1. vanadium chromium chloride VCrCl6, sheet: DFT-r2SCAN maximum site-projected spin moment 2.789 Bohr magnetons
2. gallium aluminum sulfide GaAlS3 [R-3, No. 148], substitutional Si on the Ga site, 25% Si doping: DFT-r2SCAN theoretical maximum bandgap in the neighbourhood of the Fermi energy 1.615 eV, theoretical electronic gap between occupied and empty levels 0.000 eV
3. GdScSi2 [Amm2], (010) surface, 6.3 Å film: DFT-PBE surface energy per unit area 1.57 J/m2
4. Ta-V compound Ta4V [Fmmm, No. 69], (010) surface, 6.9 Å thick film: MACE-MPA-0 (machine-learned potential) surface energy per unit area 2.19 J/m2
5. MoS2Se2W [P-6m2, No. 187], neutral Se self-interstitial, 24-atom supercell: PBE+D3(BJ) largest host-atom relaxation distance 0.975 Å
6. Mn-Fe compound MnFe [Pm-3m, No. 221]: DFT-PBEsol DOS spin polarization near EF 49.39 %, maximum site-projected spin moment 1.613 Bohr magnetons
7. S-phase Al2CuMg, (001) surface, 3.5 Å thick film: PET-OMat-S (machine-learned potential) surface energy per unit area 1.45 J/m2
8. AsGaInSb [P3m1, No. 156], substitutional Si on the As site, substitution level 1/9: DFT (LDA) substitutional energy 0.46 eV
9. cadmium mercury telluride CdHgTe2 [R3m, No. 160], (11-20) surface, 4.7 Å thick film: PET-OMAD-S (machine-learned potential) surface energy per unit area 0.18 J/m2
10. Al2PSb [R3m, No. 160], (11-20) surface, 4.1 Å thick film: DFT-PBEsol IP 5.58 eV
11. manganese iron cobalt phosphide MnFeCo2P2 [Pmn21, No. 31]: SevenNet-l3i5 (machine-learned potential) cell volume per atom 11.0 Å3/atom
12. tin rhenium sulfide SnReS4 [P-6m2, No. 187], substitutional Sb on the S site (next to 3 Re), substitution level 1/16: DFT (LDA) N(E) within ~0.4 eV of EF 0.355 states/eV per atom